WMoCr$_2$ in Fm$\bar{3}$m; r2SCAN meta-GGA; unscreened plasma energy of free electrons 5.84 eV; lowest plasmon 11.59 eV; sunlight absorbed by an opaque piece 37 %; daylight through a 10 nm film 12 %; mean interband ε2 from 800 to 2500 nm 39
anti-CdCl2-type Cs$_2$O; r2SCAN+rVV10; electron density of states mass 0.38 m_e; effective density of conduction states at 300 K 5.8e+18 per cm³; distance to the next conduction band 2.21 eV; hole mass 3.0 m_e; hole density of states mass 5.6 m_e; effective density of valence states at 300 K 3.4e+20 per cm³
Y$_2$Au$_{15}$In$_2$ in R$\bar{3}$m; r2SCAN meta-GGA; resistivity times mean free path along worst axis 20.3 ×10⁻¹⁶ Ω m²
LiBiSe$_2$ in R$\bar{3}$m; HSE06 hybrid DFT; calculated least direct gap 1.57 eV; calculated band gap with spin-orbit coupling 0.84 eV; calculated least direct gap with spin-orbit coupling 0.84 eV
NbHTeS in R3m; r2SCAN+rVV10; electron mass (in the ab plane) 0.76 m_e; electron mass (along c) 0.72 m_e
VRhAl$_2$ in P4/mmm; r2SCAN meta-GGA; mean Bader charge (V) 0.13 e; mean Bader charge (Rh) -2.49 e; mean Bader charge (Al) 1.18 e
LiY2OsO6 in P21/c, 189Os Mössbauer spectrum; r2SCAN meta-GGA; isomer shift against a source of ¹⁸⁹Ir (Os) -0.22 mm/s
C$_{13}$H$_{17}$ClN$_4$O$_4$ in P2$_1$; r2SCAN+rVV10; nearest neighbours (H–O) 0.97 Å; nearest neighbours (C–H) 1.08 Å; nearest neighbours (C–O) 1.22 Å; nearest neighbours (C–N) 1.33 Å; nearest neighbours (N–N) 1.36 Å; nearest neighbours (C–C) 1.37 Å
alpha-Mg2P2O7 in P21/c; r2SCAN meta-GGA; electrons per atom (filled shells, P 3p) 1.1; band centre from the valence band top (filled shells, P 3p) -5.39 eV; electrons per atom (filled shells, O 2p) 5.2; band centre from the valence band top (filled shells, O 2p) -2.92 eV
Tl$_2$RuBr$_2$Cl$_4$ in C2/m; r2SCAN+rVV10; volume 26.6 Å³/atom
SrBiCuS3 in Pnma; r2SCAN meta-GGA; elastic constant (C11) 72.2 GPa; elastic constant (C12) 29.1 GPa; elastic constant (C13) 36.0 GPa; elastic constant (C22) 122 GPa; elastic constant (C23) 40.1 GPa; elastic constant (C33) 75.1 GPa
ClF3 in Pnma; r2SCAN+rVV10; hole mass (along a) 3.5 m_e; hole mass (along c) 8.2 m_e; hole mass (along b) 10 m_e
La$_2$Y$_3$Co$_2$ in C2/m; r2SCAN meta-GGA; formation energy 0.01 eV/atom
Ta$_2$Nb in I4/mmm; r2SCAN meta-GGA; shear modulus 55.2 GPa; Young's modulus 151 GPa; Poisson ratio 0.37; density 14 g/cm³; hydrostatic bulk modulus 193 GPa; universal anisotropy index 0.01
BaCdGaF$_7$ in C2/c; r2SCAN meta-GGA; formation energy -3.22 eV/atom
BaSr$_3$Ga in C2/m; r2SCAN meta-GGA; formation energy -0.16 eV/atom
B20 CoGe in P213; r2SCAN meta-GGA; mean Bader basin volume (Co) 11.1 Å³; mean Bader basin volume (Ge) 13.1 Å³
Ba3Ag2Au3 in Cmcm; r2SCAN meta-GGA; states at the Fermi level 0.41 per eV per atom
monoclinic K2CeAcTe4 in P2/m, monoclinic; r2SCAN+rVV10; nearest neighbours (Ce–Te) 3.23 Å; nearest neighbours (Ac–Te) 3.32 Å; nearest neighbours (K–Te) 3.49 Å
Mg$_3$Pd$_2$AuGa$_3$ in P$\bar{6}$2m; r2SCAN meta-GGA; quadrupole coupling size (Pd) 41.6 MHz; highest NQR line (Pd) 12.5 MHz; field gradient Vzz (Ga) 6.79 ×10²¹ V/m²; field gradient's asymmetry (Ga) 0.11; quadrupole coupling size (Ga) 28.1 MHz; highest NQR line (Ga) 14.1 MHz
BaYZn3CoO7 in Cmc21; HSE06 hybrid DFT; calculated least direct gap 2.88 eV
La3Ni4Zn4 in Immm; r2SCAN meta-GGA; interband ε2 (3 eV) 12; interband ε2 (5 eV) 5.3
C$_{12}$H$_8$O$_3$ in P$\bar{1}$; r2SCAN+rVV10; mean Bader basin volume (C) 9.4 Å³; mean Bader basin volume (H) 6.4 Å³; mean Bader basin volume (O) 15.9 Å³
BaSrAuGe2Si in Fmmm; r2SCAN meta-GGA; colour CIELAB (L*) 72; colour CIELAB (a*) -2; colour CIELAB (b*) 4; colour CIELAB (C*) 5